verbeekite (PdSe2)
functional: r2SCAN meta-GGA
Pd phonon band center: 145 cm^-1
Se phonon band center: 156 cm^-1

hexagonal BN (P-6m2)
functional: r2SCAN+rVV10
vibrational free energy F_vib at T = 50 K: 156 meV per atom
vibrational free energy F_vib at T = 100 K: 156 meV per atom
vibrational free energy F_vib at T = 200 K: 153 meV per atom
vibrational free energy F_vib at T = 298 K: 148 meV per atom
vibrational free energy F_vib at T = 600 K: 110 meV per atom
vibrational free energy F_vib at T = 1000 K: 19 meV per atom

tetragonal K5Te3 (I4/m), electron transport
functional: HSE06 with spin–orbit coupling
Seebeck coefficient α for a doping density of 1e+18/cm³ at 900 K: -426 μV K⁻¹
Seebeck coefficient α for a doping density of 1e+19/cm³ at 900 K: -375 μV K⁻¹
Seebeck coefficient α for a doping density of 1e+20/cm³ at 900 K: -193 μV K⁻¹

rhombohedral Sn4BiLa3O14 (R-3m)
functional: r2SCAN meta-GGA
atomic volume: 13.9 Å^3/atom

Bi4VTe7 (P-3m1)
functional: r2SCAN+rVV10
maximum phonon frequency: 186 cm^-1
frequency of the highest longitudinal optical (LO) mode at the Γ point: 179 cm^-1
mean vibrational frequency: 91 cm^-1
TD derived from the average phonon frequency: 175 K
maximum phonon gap: 9 cm^-1
zero-point energy: 16.9 meV per atom

orthorhombic SnAu2BaS4 (C222_1)
functional: r2SCAN+rVV10
first-neighbor distance r(Au–S): 2.32 Å
first-neighbor distance r(Sn–S): 2.43 Å
first-neighbor distance r(Ba–S): 3.24 Å

collinsite (Ca2Mg(PO4)2·2H2O), holes
functional: HSE06 with spin–orbit coupling
Seebeck coefficient α for a doping density of 1e+18/cm³ at 900 K: 809 μV K⁻¹
Seebeck coefficient α for a doping density of 1e+19/cm³ at 900 K: 611 μV K⁻¹
Seebeck coefficient α for a doping density of 1e+20/cm³ at 900 K: 413 μV K⁻¹
Seebeck coefficient α for a doping density of 1e+21/cm³ at 900 K: 222 μV K⁻¹

orthorhombic CdBiCsTe3 (Cmcm)
functional: r2SCAN+rVV10
remark: has imaginary modes; without LO-TO splitting
highest optical phonon frequency at Γ: 158 cm^-1

orthorhombic SnCrAgSe4 (Imma), at 300 K
functional: r2SCAN meta-GGA
phononic part of the thermal conductivity for heat flow along the crystallographic a axis: 3.0 W/mK
κph ∥ b: 3.1 W/mK
lattice part of the thermal conductivity along c: 2.9 W/mK

rhombohedral AcHICl (R3m)
functional: r2SCAN+rVV10
maximum phonon frequency: 1077 cm^-1
frequency of the highest longitudinal optical (LO) mode at the Γ point: 1077 cm^-1
mean vibrational frequency: 309 cm^-1
TD derived from the average phonon frequency: 592 K
maximum phonon gap: 484 cm^-1
zero-point energy: 57.4 meV per atom

monoclinic MgAg2P2S6 (C2/c), electron transport
functional: r2SCAN with spin–orbit coupling
maximum power factor per unit relaxation time (PF/τ) at room temperature: 8.5 ×10¹⁰ W/(m K² s)
maximum power factor per unit relaxation time (PF/τ) at 600 K: 19 ×10¹⁰ W/(m K² s)
maximum power factor per unit relaxation time (PF/τ) at 900 K: 30 ×10¹⁰ W/(m K² s)

tetragonal CaSr2BN3 (P4/mmm)
functional: r2SCAN meta-GGA
Sr RMS displacement per axis at 298 K: 0.086 Å
Ca RMS displacement per axis at 298 K: 0.115 Å
B RMS displacement per axis at 298 K: 0.111 Å
N RMS displacement per axis at 298 K: 0.122 Å

monoclinic In2Ag2TeS3 (C2)
functional: r2SCAN and r2SCAN+rVV10
remark: signs depend on the cell's orientation
electrooptic constant r43: -3.94 pm/V
electrooptic constant r32: -3.81 pm/V
electrooptic constant r41: -2.87 pm/V
electrooptic constant r63: -2.73 pm/V
electrooptic constant r52: -2.63 pm/V
electrooptic constant r12: 1.41 pm/V

orthorhombic VMnCuS4 (Imma), at 600 K
functional: r2SCAN meta-GGA
remark: metallic, and in good metals electrons carry most of the heat; the lattice part leaves out scattering by electrons, so may be too high
lattice thermal conductivity along the a axis within a single 100 nm grain: 1.9 W/mK
lattice thermal conductivity κL of an individual 100 nm crystallite along the b axis: 2.1 W/mK
c-axis κph within one 100 nm crystallite: 2.2 W/mK

orthorhombic ZnMgLa2S5 (Cmc2_1), at 600 K
functional: r2SCAN meta-GGA
100 × F_cubic/F_harmonic at classical thermal displacements: 26
percentage share of four-phonon interactions in the scattering of heat-conducting phonons: 10
Wigner coherence term as a percentage of total κL: 24

tetragonal AuPt2Mg3 (P4/mmm)
functional: PBEsol with spin–orbit coupling
phonon energy ħω below which 50% of the resistivity ρ(77 K) arises: 7.7 meV